Simulation summary

At the DFT-r2SCAN level, Ru2HfIn (space group P4/mmm) shows a real part of the dielectric function at 633 nm of 12 and an absorptive part ε2 of the complex permittivity for 633 nm light of 16.
At the DFT-r2SCAN level, HgPt₄Yb (space group #216) shows a real part of the dielectric function at 633 nm of 4.0 and an absorptive part ε2 of the complex permittivity for 633 nm light of 22.
According to DFT-r2SCAN, SnCu₂La (space group #59) has a real part of the dielectric function at 633 nm of -1.7 and an absorptive part ε2 of the complex permittivity for 633 nm light of 14.
At the DFT-r2SCAN level, Sc3SiC (space group Cmcm) shows a real part of the dielectric function at 633 nm of 4.1 and an absorptive part ε2 of the complex permittivity for 633 nm light of 17.
According to DFT-r2SCAN, InV₂C (space group #194) has a real part of the dielectric function at 633 nm of 8.5 and an absorptive part ε2 of the complex permittivity for 633 nm light of 27.
According to DFT-r2SCAN, AlPd₄Sc₃ (space group #139) has a real part of the dielectric function at 633 nm of -4.7 and an absorptive part ε2 of the complex permittivity for 633 nm light of 4.5.
According to DFT-r2SCAN, Hf3Pd12Ag (space group P4/mmm) has a real part of the dielectric function at 633 nm of 24 and an absorptive part ε2 of the complex permittivity for 633 nm light of 28.
At the DFT-r2SCAN level, HfZrNb4 (space group F-43m) shows a real part of the dielectric function at 633 nm of 5.2 and an absorptive part ε2 of the complex permittivity for 633 nm light of 34.
At the DFT-r2SCAN level, Zn₂Zr (space group #194) shows a real part of the dielectric function at 633 nm of 0.96 and an absorptive part ε2 of the complex permittivity for 633 nm light of 16.
At the DFT-r2SCAN level, Ga₃MgCa (space group #119) shows a real part of the dielectric function at 633 nm of 4.0 and an absorptive part ε2 of the complex permittivity for 633 nm light of 29.
According to DFT-r2SCAN, AuCu₆Ge (space group #187) has a real part of the dielectric function at 633 nm of -16 and an absorptive part ε2 of the complex permittivity for 633 nm light of 13.
At the DFT-r2SCAN level, ordered CaMg₀.₅Zn₂.₅ (space group #63) shows a real part of the dielectric function at 633 nm of -14 and an absorptive part ε2 of the complex permittivity for 633 nm light of 11.
At the DFT-r2SCAN level, Au₂AgMgSr (space group #119) shows a real part of the dielectric function at 633 nm of -8.7 and an absorptive part ε2 of the complex permittivity for 633 nm light of 9.3.
According to DFT-r2SCAN, PdNdSb₂ (space group #129) has a real part of the dielectric function at 633 nm of -3.5 and an absorptive part ε2 of the complex permittivity for 633 nm light of 10.
According to DFT-r2SCAN, ZrTa2Ru (space group Immm) has a real part of the dielectric function at 633 nm of 2.9 and an absorptive part ε2 of the complex permittivity for 633 nm light of 36.
At the DFT-r2SCAN level, Cu2Zn6Al (space group C2/m) shows a real part of the dielectric function at 633 nm of -30 and an absorptive part ε2 of the complex permittivity for 633 nm light of 20.
At the DFT-r2SCAN level, Al₄PtCa (space group #51) shows a real part of the dielectric function at 633 nm of 8.5 and an absorptive part ε2 of the complex permittivity for 633 nm light of 44.
At the DFT-r2SCAN level, SrIrAs2 (space group Cmcm) shows a real part of the dielectric function at 633 nm of 0.45 and an absorptive part ε2 of the complex permittivity for 633 nm light of 11.
At the r2SCAN+rVV10 level, Ir₂RuLa₆Cl₃ (space group #12) shows a real part of the dielectric function at 633 nm of 5.4 and an absorptive part ε2 of the complex permittivity for 633 nm light of 9.5.
At the DFT-r2SCAN level, Ga₃InBa (space group #107) shows a real part of the dielectric function at 633 nm of -2.0 and an absorptive part ε2 of the complex permittivity for 633 nm light of 23.
At the DFT-r2SCAN level, BiZnAu₆Ba₂ (space group #12) shows a real part of the dielectric function at 633 nm of -7.0 and an absorptive part ε2 of the complex permittivity for 633 nm light of 15.
According to DFT-r2SCAN, BaAu (space group Pnma) has a real part of the dielectric function at 633 nm of -3.8 and an absorptive part ε2 of the complex permittivity for 633 nm light of 7.5.
At the DFT-r2SCAN level, Zn₅Y₄Ba (space group #123) shows a real part of the dielectric function at 633 nm of 0.15 and an absorptive part ε2 of the complex permittivity for 633 nm light of 18.
According to DFT-r2SCAN, Pd₅Mg₂ (space group #15) has a real part of the dielectric function at 633 nm of -7.4 and an absorptive part ε2 of the complex permittivity for 633 nm light of 20.